First-principles data

1. SrCaSb (I4/mmm), at 4 GPa: r²SCAN cell volume per atom 31.5 A^3/atom
2. Ti8ZnPt3 (C2/m): r²SCAN volumetric mass density 9.008 g/cc, mean nearest-neighbour distance 2.723 angstrom, lattice constant a 8.834 angstrom, b 8.837 angstrom, c 5.358 angstrom, lattice angle β of the conventional cell 114.3 deg
3. ordered Zr0.75Ti0.25O2 (P-43m), -0.8% biaxial strain in the (001) plane: rigid-ion Morse (force field) energy relative to the unstrained structure 2.617 meV atom⁻¹, average of the two in-plane principal stresses (tension taken as positive) -4.808 GPa
4. HfCuZn4 (P6/mmm): MACE-MPA-0 (machine-learned potential) (remark: without LO-TO splitting) highest Γ-point phonon frequency 228 cm-1
5. Li3NbSeTe3 (R3m): r2SCAN+D3(BJ) (remark: doubtful) mean clamped-ion dielectric constant 9.070, n_∞ (orientational average) 3.012
6. ordered Sc0.5Ga0.5N (C2/m): r²SCAN lowest zone-centre optic mode frequency (negative when imaginary) 86.58 cm-1
7. La2Ru4ZnSn3 (P-4m2), on the lattice of La2Ru4ZnGe3: r²SCAN density of states N(E) averaged over approximately E_F ± 0.2 eV 0.431 states/eV per atom
8. SrCo2As2 (I4/mmm): r²SCAN density of states N(E) averaged over approximately E_F ± 0.2 eV 0.516 states/eV per atom, spin polarisation near the Fermi level 21.30 %, maximum atom-resolved spin moment 0.749 μ_B
9. ZrScRh10 (C2/m): HSE density of states N(E) averaged over approximately E_F ± 0.4 eV 0.760 states/eV per atom
10. beta-BaZrP2O8: HSE calculated E_g^dir 5.852 eV
11. ordered HgS0.6Te0.4 (I-4m2), on the lattice of Cd5S3Te2: r²SCAN calculated E_gap 0.00 eV
12. RuCo5 (Cmmm): GGA-PBEsol net magnetic moment μ 1.03 Bohr magnetons per atom
13. SrPt2As2 (I4/mmm): GGA-PBEsol density of states N(E) averaged over approximately E_F ± 0.2 eV 0.438 states/eV per atom, VRH shear modulus G 33.19 GPa, aggregate Young's modulus Y (VRH) 90.54 GPa, single-crystal elastic constant C11 168.7 GPa, single-crystal elastic constant C12 77.99 GPa, single-crystal elastic constant C13 87.14 GPa
14. Hf3TiSe8 (C2/m): HSE calculated E_gap 0.35 eV
15. TiZn2 (P-62m): SevenNet-0 (machine-learned potential) K_0 105 GPa
16. BaRuAs (P4/nmm), +1% biaxial strain in the (001) plane: OFR2 density of states N(E) averaged over approximately E_F ± 0.2 eV 0.664 states/eV per atom, energy relative to the unstrained structure 2.165 meV atom⁻¹, average of the two in-plane principal stresses (tension taken as positive) 1.179 GPa
17. ordered Al0.5In0.5Sc (Cmcm): HSE calculated E_gap 0.00 eV
18. Ge3Si2C (P3m1): PET-OMat-S (machine-learned potential) lowest zone-centre optic mode frequency (negative when imaginary) 68.45 cm-1
19. Mg5Co (P4/mmm): LDA (remark: without LO-TO splitting) highest Γ-point phonon frequency 328 cm-1
20. PbSiO4 (I-4): SevenNet-0 (machine-learned potential) cell volume per atom 19.8 A^3/atom
21. Zn3Al (I4/mmm): r2SCAN+rVV10 (remark: without LO-TO splitting) highest Γ-point phonon frequency 251 cm-1
22. Au2Ag (Immm): r²SCAN K_0 137 GPa
23. YRh2NiB (P4/mmm): BLYP formation energy per atom -0.74 eV per atom
24. WNi4 (I4/m): GGA-PBEsol bulk resistivity at room temperature 26.5 uOhm cm
25. lonsdaleite Ge, +1.2% biaxial strain in the (11-20) plane: AM05 energy relative to the unstrained structure 3.183 meV atom⁻¹, average of the two in-plane principal stresses (tension taken as positive) 1.819 GPa
26. SnZn3Se2Te2 (Amm2): vdW-DF3-opt1 cell volume per atom 27.0 A^3/atom
27. As2Se3 (C2/m), +3% uniaxial strain along [100], other dimensions held: r2SCAN+D3(BJ) (remark: without LO-TO splitting) highest Γ-point phonon frequency 252 cm-1
28. Ca3SeC3 (Cmmm), +0.5% uniaxial strain along [010]: PBEsol+D4 cell volume per atom 20.3 A^3/atom
29. W2CuAl5 (P4/mmm): HSE density of states N(E) averaged over approximately E_F ± 0.2 eV 0.070 states/eV per atom
30. MnFeNiGa (F-43m), at 2.5 GPa: GGA-PBEsol cell volume per atom 11.2 A^3/atom
31. Li2ZrCl6 (R-3): SevenNet-l3i5+D3(BJ) (machine-learned potential) lowest zone-centre optic mode frequency (negative when imaginary) 80.29 cm-1
32. Hf3Mo (Immm): PET-MAD-S 1.6 (machine-learned potential) VRH shear modulus G 57.52 GPa, aggregate Young's modulus Y (VRH) 147.5 GPa, VRH Poisson's ratio 0.282, longitudinal sound speed in the polycrystalline material 3.844 km s⁻¹, speed of sound (shear waves, polycrystal) 2.117 km s⁻¹, Debye temperature derived from elastic moduli 257.0 K